Calculations on SnIrF6 (R-3) with HSE06 (remark: doubtful: it relaxed to a cell whose proportions differ from the given one's by over 8%) yield a calculated band gap of 0.00 eV.

With BEEF-vdW, we obtain for TaHfVN3 (P-6) a calculated band gap of 0.00 eV.

With MS0, we obtain for ScBiAs2Se4Te2 (Cm) a calculated band gap of 0.67 eV.

With RS-DDH, we obtain for Li2BaCaAs2 (P-3m1) a calculated band gap of 1.31 eV.

With SCAN+rVV10, we obtain for YHf2N3 (P-3m1) a calculated band gap of 0.00 eV.

Calculations on Nb3Ge2Sn (P3m1) with HSE12 yield a calculated band gap of 0.00 eV.

With HISS+SOC, we obtain for ZrVAg (P4/nmm) a calculated band gap of 0.00 eV.

With HSE06, we obtain for V3Te2 (I4/mmm) a calculated band gap of 0.00 eV.